{"formula": "Cs6Na2MnW6O24·12H2O", "sg": "R-3m", "xc": "r²SCAN+U+rVV10", "shear modulus [GPa]": 10, "Young's modulus [GPa]": 29}
{"formula": "La3YMn4Si4", "sg": "P4mm", "xc": "r2SCAN meta-GGA", "shear modulus [GPa]": 46, "Young's modulus [GPa]": 112}
{"formula": "Fe9O10", "sg": "P-1", "xc": "r²SCAN+U+rVV10", "shear modulus [GPa]": 70, "Young's modulus [GPa]": 184}
{"formula": "Li4Cr2Si3O10", "sg": "C2/c", "xc": "r²SCAN+U", "shear modulus [GPa]": 51, "Young's modulus [GPa]": 126}
{"formula": "CaNi2Ge2", "sg": "I4/mmm", "xc": "DFT (PBEsol)", "shear modulus [GPa]": 43, "Young's modulus [GPa]": 113}
{"formula": "Hf3TaGa2", "sg": "Fmm2", "xc": "r2SCAN meta-GGA", "shear modulus [GPa]": 88.7, "Young's modulus [GPa]": 221}
{"formula": "Ba2SrY2Cu2PtO10", "sg": "C2/m", "xc": "r²SCAN+U+rVV10", "shear modulus [GPa]": 56, "Young's modulus [GPa]": 146}
{"formula": "CdSO4", "sg": "F-43m", "xc": "r2SCAN meta-GGA", "shear modulus [GPa]": 3, "Young's modulus [GPa]": 9}
{"formula": "ZrCu2P2", "sg": "P-3m1", "xc": "r2SCAN meta-GGA", "shear modulus [GPa]": 67, "Young's modulus [GPa]": 173}
{"formula": "Ba2Ti11O24", "sg": "P1", "xc": "r²SCAN+U", "shear modulus [GPa]": 52, "Young's modulus [GPa]": 138}
{"formula": "MnCr2O8", "sg": "P-3", "xc": "r²SCAN+rVV10", "shear modulus [GPa]": 28, "Young's modulus [GPa]": 65}
{"formula": "CsPOS2", "sg": "Immm", "xc": "r²SCAN+rVV10", "shear modulus [GPa]": 6, "Young's modulus [GPa]": 16}